Calculated properties

## trigonal Mg<sub>2</sub>AsCl (No. 156)
r2SCAN+D3(BJ) results
remark: doubtful
hole conductivity effective mass (directional harmonic mean): 0.353 m_0